La₅Sb₂NSe [P4/mmm] | r²SCAN+rVV10 | ρλ product along the least favorable axis: 45.7 ×10⁻¹⁶ Ω m²